Computed values

gaseous AlH(NMe2), name: (dimethylamido)hydridoaluminium by B2GP-PLYP-D3(BJ)//ωB97X-D3(BJ) (remark: not checked against measurements) → IE_v 7.51 eV, adiabatic ionization energy 6.61 eV, vertical electron affinity (VEA) 0.57 eV, EA_adiab 0.94 eV, E(neutral) − E(anion) at the anion's equilibrium geometry 1.22 eV
SiH3CH3_ads on molybdenum (110) by detailed balance with unit sticking on RPBE//rev-vdW-DF2 (remark: the same calculation in rev-vdW-DF2 missed its lab check on binding energies; some starts fell apart, so it may be short-lived) → log10(kd/s⁻¹) for desorption at 200 °C 3.9, log10(kd/s⁻¹) for desorption at 300 °C 6.1, log10(kd/s⁻¹) for desorption at 400 °C 7.7